Computed values

orthorhombic CaPt4Si2 (Pnma) / r²SCAN / bulk elastic modulus 131 GPa
Ba3Pd2Bi3 (Cmcm) / r2SCAN+rVV10 / enthalpy of formation -0.9 eV atom⁻¹